DFT results

Within PBEsol, Li_Zn in antiperovskite Ni3ZnC (1 in 8) is found to have an electronic density of states near the Fermi level (within about 0.4 eV) of 0.615 states/eV per atom.

Pb_Sn in intermetallic Ti2ZnSn (P4/mmm, No. 123) (1 in 8) was studied in r²SCAN+SOC, where its ΔE_sub equals 0.74 eV.

Within rVV10, neutral V_Ge (site 2 of 2) in Ge4 Sb2 Te7 (R-3m, No. 166) (52-atom cell, from the pure elements) (remark: doubtful) is found to have a defect formation energy of 0.54 eV.

Within MVS, an As3 In5 P2(100) slab (I-4m2, No. 119) (4.2 Å film) is found to have a VBM depth below vacuum of 5.72 eV.

Within SCAN+rVV10, neutral V_Se in Cr2 S3 Se1 (P3m1, No. 156) (24-atom cell) (remark: doubtful: the cells may be in different spin or electronic states, so their differences needn't come from the stated change) is found to have a net μ_spin per cell of 8 μB.

Within rMS-RPBEl, a (001)-oriented film of intermetallic SrIrIn2 (about 8 Å thick, with Ga for the outermost In) (remark: doubtful) is found to have a WF of 3.54 eV.

Neutral Co_Ge in MnCo2Ge (manganese cobalt germanide) (P4/mmm, No. 123) (32-atom cell, from the pure elements) was studied in PBEsol, where its defect formation energy equals 1.38 eV.

A neutral Sn vacancy (next to 3 S and 3 Se) in a sheet of Sn2PtS4Se2 (27-atom cell) was studied in r2SCAN (remark: doubtful), where its VBM depth below vacuum equals 6.23 eV.

Within MACE-MPA-0 (machine-learned potential), a monoclinic wolframite-type CuWO4(010) slab (5.5 Å film) (remark: not the ground state) is found to have a surface formation energy of 0.23 J m-2.

The (10-10) surface of Y3CuGa2Al3 (P-62m) (12.0 Å film) was studied in HSEsol (remark: doubtful: it includes the strain energy of another functional's geometry), where its surface formation energy equals 1.49 J m-2.

Within PBEsol, MoW3Sb6 (Cm) is found to have a ΔE_f of 0.16 eV per atom.

Within BEEF-vdW, Zr substituting for Hf (site 1 of 2) in Hf4C2SbAs (P-6m2) (1 in 16) is found to have a ΔE_sub of -0.05 eV.

Within HISS, a substitutional vanadium impurity at the S site (4-fold site) in Mg1 O7 S2 (P-1, No. 2) (1 in 8) (remark: doubtful) is found to have a calculated max. energy gap near E_F of 3.740 eV.

Ti6CrIr5 (Cmmm) was studied in r2SCAN, where its ΔE_f equals -0.83 eV per atom.

LaAgPb (P63mc) was studied in r2SCAN, where its electronic density of states near the Fermi level (within about 0.2 eV) equals 0.170 states/eV per atom.

Within SOGGA, Sc_Ga in D03 Fe3Ga (Fm-3m, No. 225) (25% Sc) is found to have an electronic density of states near the Fermi level (within about 0.4 eV) of 0.941 states/eV per atom, a spin polarization near the Fermi level of -28.54 %, a net μ_spin per cell of 23.92 μB and a largest on-site spin moment of 2.400 μB.

A (11-20)-oriented surface of SrLaCu2As2 (strontium lanthanum copper arsenide) (P-3m1, No. 164) (6.2 Å film) was studied in SG4 (remark: doubtful: it includes the strain energy of another functional's geometry), where its surface formation energy equals 1.17 J m-2.

Within N12, neutral V_S (next to 1 Cd, 2 Hg and 1 Zn) in Cd2HgZnS4 (cadmium mercury zinc sulfide) (P1, No. 1) (32-atom cell, from the pure elements) (remark: doubtful: it includes the strain energy of another functional's geometry) is found to have a defect formation energy of 1.74 eV.

O_S in BaAu2SnS4 (barium gold tin sulfide) (I222, No. 23) (1 in 16) was studied in PBEsol, where its ΔE_sub equals -0.75 eV.

The (100) surface of La5FeAg2 (Pbam) (9.1 Å film) was studied in r2SCAN (remark: doubtful: it includes the strain energy of another functional's geometry), where its surface formation energy equals 0.64 J m-2.

Au_Ag in AgTaCl6 (silver tantalum chloride) (R-3, No. 148) (1 in 4) was studied in PBEsol, where its ΔE_sub equals 1.25 eV.

A 2D form of H2 S2 Se1 Th2 (R-3m, No. 166) (1 layer) was studied in r²SCAN+rVV10, where its VBM depth below vacuum equals 7.52 eV.

Neutral V_S (next to 1 Al, 2 Cr and 1 Zn) in ZnCrAlS4 (zinc chromium aluminum sulfide) (Imma, No. 74) (28-atom cell) was studied in r2SCAN, where its average outward displacement of the defect's nearest neighbors equals -0.206 angstrom and its greatest distance moved by any host atom equals 1.037 angstrom.

Within PBEsol, Sc6S5 (scandium sulfide) (C2/m, No. 12) is found to have an elastic-constant Debye temperature T_D of 482.9 K.

Within HSE12s, a (010)-oriented film of intermetallic MgZrNi2 (about 10 Å thick (on the ordered crystal's own axes), with In for the outermost Mg) is found to have a calculated electronic band gap of 0.00 eV.

Within r2SCAN, neutral V_Pt in Pt2BiSb (platinum bismuth antimonide) (P-6m2, No. 187) (32-atom cell, from the pure elements) is found to have a defect formation energy of 0.52 eV.

Br1 F6 Hg1 P1 (P1, No. 1) was studied in r²SCAN+D3(BJ), where its calculated electronic band gap equals 2.33 eV.

a Fe1 I1 O6 Sr1(11-20) slab (P312, No. 149) (5.2 Å film) was studied in PBEsol (remark: not the ground state; doubtful), where its VBM depth below vacuum equals 5.55 eV.

The (100) surface of MoCr3Rh4 (I4/mmm) (3.7 Å film) was studied in PBEsol (remark: not the ground state), where its surface formation energy equals 3.05 J m-2.

Within PBEsol, Ta4Nb3N7 (tantalum niobium nitride) (P-6m2, No. 187) is found to have an elastic stiffness coefficient c33 of 843.2 GPa, an elastic stiffness coefficient c44 of 246.4 GPa and a VRH Poisson's ratio of 0.204.

Within PBEsol, a Br1 F2 K1 Pb1(110) slab (Cmcm, No. 63) (10.8 Å film) is found to have an electron affinity χ of 1.41 eV.

The (100) surface of BaAl2S4 (P4/nbm) (3.8 Å film) was studied in SevenNet-l3i5+D3(BJ) (machine-learned potential), where its surface formation energy equals 0.35 J m-2.